First-principles data

r2SCAN predicts that V_Sb^{0} in Ti5TaSb2 in P-4m2, tetragonal (32-atom simulation cell) has a mean outward relaxation of the nearest neighbours around the defect of -0.136 Å and a displacement d_max of the most displaced host atom of 0.958 Å.
r2SCAN gives V_Ni^{0} (next to 2 Ni, 2 Pt and 8 Zn) in PtNi3Zn4 in Pmmm, orthorhombic (32-atom simulation cell) a mean outward relaxation of the nearest neighbours around the defect of -0.011 Å and a displacement d_max of the most displaced host atom of 0.062 Å.
r2SCAN gives a neutral Rh vacancy in LaScRhSi2 in I-4m2 (25-atom cell) a mean outward relaxation of the nearest neighbours around the defect of 0.242 Å and a displacement d_max of the most displaced host atom of 0.247 Å.
r2SCAN gives a neutral C vacancy (next to 1 Cr, 1 Ta and 4 Zr) in CrZr2TaC4 in Cmmm (32-atom cell) a mean outward relaxation of the nearest neighbours around the defect of 0.075 Å and a displacement d_max of the most displaced host atom of 0.165 Å.
r2SCAN predicts that Ge_Si^{0} (site 2 of 2) in Ti5Pt5Ge2Si3 in Imm2, orthorhombic (30-atom simulation cell) has a mean outward relaxation of the nearest neighbours around the defect of 0.047 Å and a displacement d_max of the most displaced host atom of 0.051 Å.
PBEsol predicts that a neutral As-on-P antisite (site 3 of 3) in Al8P6AsSb in Amm2 (32-atom cell) has a mean outward relaxation of the nearest neighbours around the defect of 0.060 Å and a displacement d_max of the most displaced host atom of 0.063 Å.
r2SCAN gives La_Pt^{0} (next to 1 Ir and 6 La) in La6IrCoPt2 in R3, rhombohedral (30-atom simulation cell) a mean outward relaxation of the nearest neighbours around the defect of 0.333 Å and a displacement d_max of the most displaced host atom of 0.753 Å.
r2SCAN+rVV10 gives a neutral S vacancy (site 2 of 4) in TiMoS2Se2 in Pm (24-atom cell) a mean outward relaxation of the nearest neighbours around the defect of 0.000 Å and a displacement d_max of the most displaced host atom of 0.085 Å.
r2SCAN gives V_In^{0} in Ni3InSn2 in P6/mmm, hexagonal (36-atom simulation cell) a mean outward relaxation of the nearest neighbours around the defect of 0.045 Å and a displacement d_max of the most displaced host atom of 0.045 Å.
r2SCAN predicts that Ti_Pt^{0} (next to 2 Pt, 8 Si and 4 W) in TiWPt2Si4 in P4/mmm, tetragonal (32-atom simulation cell) has a mean outward relaxation of the nearest neighbours around the defect of -0.019 Å and a displacement d_max of the most displaced host atom of 0.282 Å.
r2SCAN predicts that V_Ba^{0} in Ba2CN2I2 in C2/m, monoclinic (28-atom simulation cell) has a mean outward relaxation of the nearest neighbours around the defect of 0.647 Å and a displacement d_max of the most displaced host atom of 0.704 Å.
r2SCAN predicts that Al_Ga^{0} in ScZnGaAl in Pmmm, orthorhombic (32-atom simulation cell) has a mean outward relaxation of the nearest neighbours around the defect of -0.007 Å and a displacement d_max of the most displaced host atom of 0.032 Å.
r2SCAN predicts that V_Ir^{0} (site 2 of 7) in Fe3Ir13 in Amm2, orthorhombic (32-atom simulation cell) has a mean outward relaxation of the nearest neighbours around the defect of -0.020 Å and a displacement d_max of the most displaced host atom of 0.049 Å.
r2SCAN predicts that V_Nb^{0} (site 4 of 5) in TaNb14Sn in P4/mmm, tetragonal (32-atom simulation cell) has a mean outward relaxation of the nearest neighbours around the defect of -0.136 Å and a displacement d_max of the most displaced host atom of 0.168 Å.
r2SCAN predicts that W_Hf^{0} in HfWC in P31m, trigonal (27-atom simulation cell) has a mean outward relaxation of the nearest neighbours around the defect of -0.063 Å and a displacement d_max of the most displaced host atom of 0.119 Å.
r2SCAN predicts that a neutral Mg-on-Ir antisite in MgIr2In in P4/mmm (32-atom cell) has a mean outward relaxation of the nearest neighbours around the defect of 0.072 Å and a displacement d_max of the most displaced host atom of 0.092 Å.